Calculated properties

Task: estimate the HSE06 on r2SCAN geometries result for a Zn atom (neighbours O at 1.90, 1.97 and 2.02 Å; nearest metal Zn at 2.73 Å; 1.57 Å from the defect) with the most spin in its sphere at an O vacancy (charge +1; the missing O was bonded to 1 In and 3 Zn; nearest metals Zn at 1.6 Å, Zn at 1.9 Å, In at 2.5 Å, Zn at 3.2 Å and Zn at 3.5 Å) in non-crystalline In–Ga–Zn oxide with [In]:[Ga]:[Zn] = 2:1:2 (remark: a learned potential made the glass; this form is never the stable one in HSE06).
Answer: net s spin on the atom (in its PAW sphere) 0.075 electrons, net p spin on the atom (in its PAW sphere) 0.068 electrons and net d spin on the atom (in its PAW sphere) 0.000 electrons

Q: What does r2SCAN give for an O atom (neighbours Ga at 1.85 Å (which has 4 O), Ga at 1.87 Å (3 O), Ga at 2.00 Å (5 O); 2.74 Å from the defect) at an O vacancy (charge +1; the missing O was bonded to 3 Ga; nearest metals Ga at 1.6 Å, Ga at 1.9 Å, Ga at 2.7 Å, Zn at 3.2 Å and Zn at 3.2 Å) in amorphous Ga-Zn mixed oxide with a molar Ga-to-Zn ratio of 1:1 (remark: a learned potential made the glass; this form is never the stable one in HSE06)?
A: The net s spin on the atom (in its PAW sphere) is 0.006 electrons and the net p spin on the atom (in its PAW sphere) is 0.083 electrons.

Q: What does LAK on r2SCAN geometries give for a Zn atom (neighbours O at 1.95, 2.00, 2.05 and 2.07 Å; nearest metal Zn at 2.74 Å; 3.98 Å from the defect) at an O vacancy (charge +1; the missing O was bonded to 4 Zn; nearest metals Zn at 1.8 Å, Zn at 2.1 Å, Zn at 2.3 Å, Zn at 2.5 Å and Zn at 3.4 Å) in amorphous Ga-Zn mixed oxide with a molar Ga-to-Zn ratio of 1:5 (remark: a learned potential made the glass; this form is never the stable one in HSE06)?
A: The net s spin on the atom (in its PAW sphere) is 0.003 electrons, the net p spin on the atom (in its PAW sphere) is 0.002 electrons and the net d spin on the atom (in its PAW sphere) is 0.001 electrons.

Q: What does r2SCAN give for an H atom (neighbours Ga at 1.59 Å (which has 3 O), Ga at 1.90 Å (5 O); nearest O at 2.58 and 2.66 Å) at an O vacancy holding one H (charge 0; as H on metal; the missing O was bonded to 3 Ga; nearest metals Ga at 1.8 Å, Ga at 2.0 Å, Ga at 2.1 Å, Ga at 3.2 Å and Ga at 3.4 Å) in amorphous Ga-Zn mixed oxide with a molar Ga-to-Zn ratio of 5:1 (remark: a learned potential made the glass; it may ionize in a larger cell; this form is never the stable one in HSE06)?
A: The net s spin on the atom (in its PAW sphere) is 0.010 electrons.

Task: estimate the r2SCAN result for a Ga atom (neighbours O at 1.82, 1.82, 1.87 and 1.88 Å; nearest metal Zn at 3.04 Å; 3.81 Å from the defect) at an O vacancy (charge +1; the missing O was bonded to 1 In, 1 Ga and 2 Zn; nearest metals In at 1.6 Å, Zn at 2.3 Å, Zn at 2.5 Å, Ga at 2.7 Å and Zn at 3.5 Å) in amorphous In-Ga-Zn oxide (In:Ga:Zn = 1:1:2) (remark: a learned potential made the glass; this form is never the stable one in HSE06).
Answer: net s spin on the atom (in its PAW sphere) -0.001 electrons, net p spin on the atom (in its PAW sphere) -0.002 electrons and net d spin on the atom (in its PAW sphere) 0.001 electrons

Task: estimate the r2SCAN result for an In atom (neighbours O at 2.05, 2.09, 2.12, 2.21, 2.40 and 2.42 Å; nearest metal Zn at 3.12 Å; 3.22 Å from the defect) at interstitial H (charge 0; as H on metal; nearest metals Zn at 1.8 Å, Ga at 2.2 Å, Zn at 2.4 Å, Zn at 2.6 Å and Ga at 2.7 Å) in InGaZnO4 quenched into the amorphous state at 3 K ps⁻¹ (remark: a learned potential made the glass; this form is never the stable one in HSE06).
Answer: net s spin on the atom (in its PAW sphere) -0.001 electrons, net p spin on the atom (in its PAW sphere) -0.001 electrons and net d spin on the atom (in its PAW sphere) 0.000 electrons

Task: estimate the LAK on r2SCAN geometries result for a Ga atom (neighbours O at 1.81, 1.82 and 1.93 Å; nearest metal Ga at 2.65 Å; 1.89 Å from the defect) with the most spin in its sphere at an O vacancy holding one H (charge 0; as H on metal; the missing O was bonded to 1 In, 2 Ga and 1 Zn; nearest metals Ga at 1.7 Å, Ga at 1.9 Å, Zn at 1.9 Å, In at 2.6 Å and Ga at 3.2 Å) in non-crystalline In–Ga–Zn oxide with [In]:[Ga]:[Zn] = 1:3:6 (remark: a learned potential made the glass; this form is never the stable one in HSE06).
Answer: net s spin on the atom (in its PAW sphere) 0.057 electrons, net p spin on the atom (in its PAW sphere) 0.089 electrons and net d spin on the atom (in its PAW sphere) 0.014 electrons

Task: estimate the LAK on r2SCAN geometries result for a Ga atom (neighbours O at 1.94, 1.96, 2.00, 2.03, 2.07 and 2.12 Å; nearest metal Zn at 2.99 Å; 3.47 Å from the defect) at interstitial H (charge 0; as H on metal; nearest metals Zn at 1.7 Å, Zn at 2.6 Å, Ga at 2.9 Å, Ga at 3.2 Å and Zn at 3.3 Å) in non-crystalline In–Ga–Zn oxide with [In]:[Ga]:[Zn] = 1:2:1 (remark: a learned potential made the glass; the structure isn't a minimum in HSE06; this form is never the stable one in HSE06).
Answer: net s spin on the atom (in its PAW sphere) -0.002 electrons, net p spin on the atom (in its PAW sphere) -0.002 electrons and net d spin on the atom (in its PAW sphere) 0.001 electrons

Task: estimate the LAK on r2SCAN geometries result for an O atom (neighbours Ga at 1.81 Å (which has 4 O), Ga at 1.82 Å (3 O), Zn at 1.99 Å (5 O); 2.82 Å from the defect) at an O vacancy (charge +1; the missing O was bonded to 2 Ga and 1 Zn; nearest metals Ga at 1.8 Å, Ga at 1.9 Å, Zn at 2.7 Å, Ga at 3.5 Å and Zn at 3.6 Å) in non-crystalline In–Ga–Zn oxide with [In]:[Ga]:[Zn] = 1:3:2 (remark: a learned potential made the glass; this form is never the stable one in HSE06).
Answer: net s spin on the atom (in its PAW sphere) 0.004 electrons and net p spin on the atom (in its PAW sphere) 0.067 electrons

Task: estimate the r2SCAN result for an O atom (neighbours Zn at 1.91 Å (which has 4 O), Zn at 1.93 Å (4 O), In at 2.03 Å (4 O); 2.35 Å from the defect) at interstitial H (charge 0; as H on metal; nearest metals Zn at 1.8 Å, Zn at 1.8 Å, In at 3.0 Å, In at 3.1 Å and Zn at 3.2 Å) in amorphous In-Zn oxide (In:Zn = 1:2) (remark: a learned potential made the glass; the structure isn't a minimum in HSE06; this form is never the stable one in HSE06).
Answer: net s spin on the atom (in its PAW sphere) 0.006 electrons and net p spin on the atom (in its PAW sphere) 0.097 electrons

Q: What does LAK on r2SCAN geometries give for an In atom (neighbours O at 2.16, 2.18, 2.19, 2.20, 2.24 and 2.45 Å; nearest metal Zn at 2.96 Å; 4.02 Å from the defect) at an O vacancy (charge +1; the missing O was bonded to 1 In and 3 Zn; nearest metals Zn at 1.6 Å, In at 2.1 Å, Zn at 2.1 Å, Zn at 2.5 Å and Zn at 3.1 Å) in amorphous In-Zn mixed oxide with a molar In-to-Zn ratio of 1:3 (remark: a learned potential made the glass; it may ionize in a larger cell; this form is never the stable one in HSE06)?
A: The net s spin on the atom (in its PAW sphere) is 0.003 electrons, the net p spin on the atom (in its PAW sphere) is 0.000 electrons and the net d spin on the atom (in its PAW sphere) is 0.000 electrons.

Q: What does HSE06 on r2SCAN geometries give for an O atom (neighbours Ga at 1.84 Å (which has 3 O), Zn at 1.92 Å (4 O), Zn at 2.16 Å (4 O); 3.21 Å from the defect) at an O vacancy (charge +1; the missing O was bonded to 1 Ga and 3 Zn; nearest metals Ga at 1.6 Å, Zn at 2.3 Å, Zn at 2.4 Å, Zn at 2.5 Å and Ga at 3.5 Å) in amorphous Ga-Zn oxide (Ga:Zn = 1:2) (remark: a learned potential made the glass; this form is never the stable one in HSE06)?
A: The net s spin on the atom (in its PAW sphere) is 0.005 electrons and the net p spin on the atom (in its PAW sphere) is 0.059 electrons.

Task: estimate the HSE06 on r2SCAN geometries result for an O atom (neighbours Ga at 1.89 Å (which has 3 O), In at 2.12 Å (5 O), In at 2.31 Å (5 O), In at 2.38 Å (6 O); 3.38 Å from the defect) at an O vacancy (charge +1; the missing O was bonded to 3 Ga; nearest metals Ga at 1.8 Å, Ga at 2.0 Å, Ga at 2.2 Å, In at 3.3 Å and Ga at 3.4 Å) in amorphous In-Ga oxide (In:Ga = 1:2) (remark: a learned potential made the glass; this form is never the stable one in HSE06).
Answer: net s spin on the atom (in its PAW sphere) 0.006 electrons and net p spin on the atom (in its PAW sphere) 0.074 electrons

Task: estimate the LAK on r2SCAN geometries result for an H atom (neighbours Zn at 1.83 Å (which has 5 O), In at 2.44 Å (5 O); nearest O at 2.24 and 2.49 Å) with the most spin in its sphere at interstitial H (charge 0; as H on metal; nearest metals Zn at 1.8 Å, In at 2.4 Å, Ga at 2.7 Å, In at 3.0 Å and Ga at 3.1 Å) in non-crystalline In–Ga–Zn oxide with [In]:[Ga]:[Zn] = 10:1:1 (remark: a learned potential made the glass; this form is never the stable one in HSE06).
Answer: net s spin on the atom (in its PAW sphere) 0.267 electrons

Q: What does r2SCAN give for an O atom (neighbours Ga at 1.91 Å (which has 4 O), Ga at 1.94 Å (5 O), Ga at 1.96 Å (4 O); 2.39 Å from the defect) at an O vacancy (charge +1; the missing O was bonded to 2 Ga; nearest metals Ga at 1.7 Å, Ga at 1.9 Å, Ga at 3.0 Å, Ga at 3.5 Å and Ga at 3.6 Å) in Ga2O3 with an amorphous structure (remark: a learned potential made the glass; this form is never the stable one in HSE06)?
A: The net s spin on the atom (in its PAW sphere) is 0.004 electrons and the net p spin on the atom (in its PAW sphere) is 0.067 electrons.

Q: What does HSE06 on r2SCAN geometries give for an In atom (neighbours O at 2.06, 2.10, 2.11, 2.12 and 2.24 Å; nearest metal In at 3.19 Å; 2.28 Å from the defect) at an O vacancy (charge +1; the missing O was bonded to 4 In; nearest metals In at 2.2 Å, In at 2.2 Å, In at 2.3 Å, In at 2.3 Å and Ga at 3.8 Å) in non-crystalline In–Ga–Zn oxide with [In]:[Ga]:[Zn] = 3:1:1 (remark: a learned potential made the glass; it may ionize in a larger cell; this form is never the stable one in HSE06)?
A: The net s spin on the atom (in its PAW sphere) is 0.003 electrons, the net p spin on the atom (in its PAW sphere) is 0.001 electrons and the net d spin on the atom (in its PAW sphere) is 0.002 electrons.